Computed values

TiW2 (Fmmm), (001) surface, 13.3 Å film by DFT-PBE -> surface energy σ 3.1 J m-2
WGeSi (I4mm), (110) slab, 11.5 Å film by DFT-PBE (remark: doubtful: it includes the strain energy of another functional's geometry) -> surface energy σ 2.0 J m-2
In2CS (R3m), (11-20) slab, 5.8 Å film by MACE-MPA-0 (machine-learned potential) -> surface energy σ 0.6 J m-2
ordered In0.5Al0.5Sb (R3m), (11-20) slab, 4.5 Å film by DFT (LDA) (remark: doubtful: it includes the strain energy of another functional's geometry) -> surface energy σ 0.5 J m-2
ordered Mg0.5Zn0.5O (R3m), (11-20) slab, 8.2 Å film by SevenNet-l3i5 (machine-learned potential) -> surface energy σ 1.1 J m-2
ordered PdSi0.5Ge0.5 (Pmc21), (010) slab, 6.2 Å film by DFT-PBE (remark: doubtful: it includes the strain energy of another functional's geometry) -> surface energy σ 1.4 J m-2
hexagonal tungsten trioxide (P6/mmm), (11-20) slab, 12.3 Å film by MACE-MPA-0 (machine-learned potential) -> surface energy σ 1.2 J m-2
YNi2B2C (yttrium nickel borocarbide) (I4/mmm), (100) slab, 3.5 Å film by CHGNet 0.3.0 (machine-learned potential) -> surface energy σ 1.2 J m-2
MoCrAl (I4mm), (110) slab, 6.6 Å film by DFT-r2SCAN (remark: doubtful: it includes the strain energy of another functional's geometry) -> surface energy σ 2.4 J m-2
Na2MnCl4 (Pbam), (010) slab, 11.7 Å film by MACE-MPA-0 (machine-learned potential) -> surface energy σ 0.2 J m-2
Mg10CdPb (P-62m), (10-10) slab, 4.8 Å film by MACE-MPA-0 (machine-learned potential) -> surface energy σ 0.7 J m-2
InAl2P3 (Imm2), (010) slab, 5.9 Å film by PBE+D3(BJ) (remark: doubtful: it includes the strain energy of another functional's geometry) -> surface energy σ 1.2 J m-2
GeP3 (germanium triphosphide) (R-3m), (10-11) slab, 5.1 Å film by DFT-PBEsol -> surface energy σ 0.5 J m-2
TiTaSi4 (F222), (110) surface, 6.3 Å film by DFT-PBE -> surface energy σ 2.4 J m-2
HfSnO4 (Cmmm), (010) slab, 6.8 Å film by DFT (LDA) (remark: doubtful: it includes the strain energy of another functional's geometry) -> surface energy σ 1.3 J m-2
TiC (titanium carbide) (P63/mmc), (0001) slab, 17.2 Å film by DFT-PBE -> surface energy σ 1.7 J m-2 [observed: TiC (Fm-3m): mean surface energy 1.19 J/m² (face)]